First-principles data

MACE-MPA-0 (machine-learned potential) predicts that L12 Ag3Mg (+1.5% (001) biaxial strain, out-of-plane dimension fixed) has a lowest optical-branch frequency at the BZ center (negative for an imaginary mode) of 83.99 1/cm. PET-OMat-S (machine-learned potential) gives Ta2MoCN2 (space group P-6m2) a lowest optical-branch frequency at the BZ center (negative for an imaginary mode) of 117.7 1/cm. PET-OMat-S (machine-learned potential) gives tetragonal WTaS8 (space group P422, no. 89) a lowest optical-branch frequency at the BZ center (negative for an imaginary mode) of -128.8 1/cm. DFT-LDA predicts that tetragonal B2NAs (space group P-4m2, no. 115) (+1% (110) biaxial strain) (remark: doubtful: differences from other cells or methods may come from unequal k-meshes, smearings or other settings) has a lowest optical-branch frequency at the BZ center (negative for an imaginary mode) of 308.6 1/cm. GFN1-xTB (tight binding) gives rhombohedral Pb2SeTe (space group R-3m, no. 166) (+2% (0001) biaxial strain, out-of-plane dimension fixed) a lowest optical-branch frequency at the BZ center (negative for an imaginary mode) of -72.29 1/cm. SevenNet-l3i5+D3(BJ) (machine-learned potential) gives orthorhombic AlCuF4 (space group Cmmm, no. 65) (at a pressure of 2 GPa) a lowest optical-branch frequency at the BZ center (negative for an imaginary mode) of -26.46 1/cm. PET-OMat-S (machine-learned potential) predicts that tetragonal Ir2CoSi6 (space group I4/mmm, no. 139) has a lowest optical-branch frequency at the BZ center (negative for an imaginary mode) of 84.79 1/cm. SevenNet-l3i5 (machine-learned potential) predicts that LiZrNbAg (space group Pmm2) has a lowest optical-branch frequency at the BZ center (negative for an imaginary mode) of -68.80 1/cm. GGA-PBEsol gives fluorite-type Ga2Pt a lowest optical-branch frequency at the BZ center (negative for an imaginary mode) of 154.0 1/cm. GGA-PBEsol gives rhombohedral CsICl2 (space group R-3m, no. 166) (under +1.5% shear between [0001] and [1-100]) a lowest optical-branch frequency at the BZ center (negative for an imaginary mode) of 41.88 1/cm. DFT-LDA gives MoSTe (space group R3m) a lowest optical-branch frequency at the BZ center (negative for an imaginary mode) of 164.6 1/cm. MACE-MPA-0 (machine-learned potential) predicts that cubic Al4SbAs3 (space group P-43m, no. 215) has a lowest optical-branch frequency at the BZ center (negative for an imaginary mode) of 86.99 1/cm. PET-OMat-S (machine-learned potential) predicts that rhombohedral AlCu2Ir (space group R3m, no. 160) has a lowest optical-branch frequency at the BZ center (negative for an imaginary mode) of 58.99 1/cm. GGA-PBE gives rhombohedral Li2SbNbO6 (space group R-3, no. 148) (-0.75% uniaxial strain parallel to [0001]) a lowest optical-branch frequency at the BZ center (negative for an imaginary mode) of 117.1 1/cm. SevenNet-0+D3(BJ) (machine-learned potential) gives a sheet of CdCl2 (+1% uniaxial strain in its plane, at right angles to a shortest lattice vector) a lowest optical-branch frequency at the BZ center (negative for an imaginary mode) of 110.2 1/cm. PET-MAD-S 1.6 (machine-learned potential) gives trigonal GeSi2 (space group P-3m1, no. 164) (-1.2% uniaxial strain parallel to [1-100]) a lowest optical-branch frequency at the BZ center (negative for an imaginary mode) of 76.48 1/cm.